Calculated properties

hybrid DFT (HSE06) gives Ir on Si's site in β-Si3N4 in P63/m (charge 0, spin 1/2, about Cs symmetry, nucleus: N with 2 Si at 1.71 Å and 1 Ir at 1.86 Å, 1.86 Å from the atom with the most spin) a principal component of A(¹⁴N) with the smallest absolute value of 5.71 MHz, a ¹⁴N A-tensor eigenvalue of intermediate magnitude of 8.75 MHz, a largest-magnitude principal component of the nitrogen-14 hyperfine interaction of 22.8 MHz and a core spin-polarisation contribution to the ¹⁴N Fermi contact term of -3.01 MHz. hybrid DFT (HSE06) predicts that the yttrium-zirconium pair (Y(Al)–Zr(Al)) in AlN (charge 0, spin 1/2, about Cs symmetry, nucleus: N with 2 Al at 1.82 Å, 1 Zr at 2.14 Å and 1 Y at 2.17 Å, 2.14 Å from the atom with the most spin) has a principal component of A(¹⁴N) with the smallest absolute value of 2.13 MHz, a ¹⁴N A-tensor eigenvalue of intermediate magnitude of -4.41 MHz, a largest-magnitude principal component of the nitrogen-14 hyperfine interaction of -4.97 MHz and a core spin-polarisation contribution to the ¹⁴N Fermi contact term of -0.89 MHz. hybrid DFT (HSE06) gives the arsenic-scandium pair (As(N)–Sc(Ga)) in GaN (charge +2, spin 1, about Cs symmetry, nucleus: N with 4 Ga at 1.91 to 1.97 Å, 3.23 Å from the atom with the most spin, mean of 4 alike) a principal component of A(¹⁴N) with the smallest absolute value of 0.85 MHz, a ¹⁴N A-tensor eigenvalue of intermediate magnitude of 1.03 MHz, a largest-magnitude principal component of the nitrogen-14 hyperfine interaction of 8.90 MHz and a core spin-polarisation contribution to the ¹⁴N Fermi contact term of -2.74 MHz. hybrid DFT (HSE06) predicts that a silicon substitutional on boron (Si(B)) in c-BN (charge 0, spin 1/2, about C3v symmetry, nucleus: N with 4 B at 1.55 to 1.57 Å, 3.94 Å from the atom with the most spin, mean of 3 alike) (remark: this charge is never the stable one; the cell is far too small for this state) has a principal component of A(¹⁴N) with the smallest absolute value of 16.6 MHz, a ¹⁴N A-tensor eigenvalue of intermediate magnitude of 16.6 MHz, a largest-magnitude principal component of the nitrogen-14 hyperfine interaction of 16.7 MHz and a core spin-polarisation contribution to the ¹⁴N Fermi contact term of 0.41 MHz. hybrid DFT (HSE06) gives N on O's site next to Y on Hf's site in HfZrO4 in Pc (polar orthorhombic phase, Hf and Zr in alternate (001) planes, charge +3, spin 1/2, on the O site with 2 Hf and 1 Zr at a mean 2.11 Å, about C1 symmetry, nucleus: N with 2 O at 1.33 to 1.35 Å, 2 Zr at 2.26 to 2.74 Å and 1 Y at 2.34 Å, part of the defect and with the most spin) a principal component of A(¹⁴N) with the smallest absolute value of -2.85 MHz, a ¹⁴N A-tensor eigenvalue of intermediate magnitude of -4.46 MHz, a largest-magnitude principal component of the nitrogen-14 hyperfine interaction of 98.7 MHz and a core spin-polarisation contribution to the ¹⁴N Fermi contact term of -33.5 MHz.